RPBE at r²SCAN's lattice predicts that a P-on-O substitution (P_{O}) in monoclinic indium gallium zinc oxide (InGaZnO4) (P2/m, monoclinic) (Ga and Zn ordered in rows, charge +1, C1 but nearly Cs symmetry) (remark: the structure may be metastable in r2SCAN) has a bond length r(P–O) in the defect centre of 1.722 angstrom.
r²SCAN+rVV10 predicts that a P atom (in Cl2OP; bonded to O and 2 Cl, and to Cu of the surface) of reacted POCl3 (split into Cl2OP (on Cu) and Cl (on Cu)) on pristine copper (111) substrate (coverage 1.14 per nm²) (remark: other products may be lower) has a bond length d(P-O) of 1.52 angstrom, a min. P-Cl bond distance of 2.05 angstrom, a largest bonded P–Cl distance of 2.18 angstrom, an adsorbate–substrate bond distance d(P–Cu) of 2.20 angstrom and a height h above the top non-H atom of the adsorbate-free slab of 2.0 angstrom.